Calculated properties

- Sn2SbVO6 (space group Amm2), on the lattice of Sn2SbNbO6: r2SCAN+rVV10 (remark: doubtful) effective mass of electrons 0.47 m_0
- SrCaZr2O6 (space group P4/mmm): PW91 effective mass of electrons 0.50 m_0
- tetragonal CaTiO3 (space group I4/mcm): PBEsol (remark: doubtful) effective mass of electrons 0.73 m_0
- B₂NP (space group P6̄m2, #187): LDA effective mass of electrons 0.09 m_0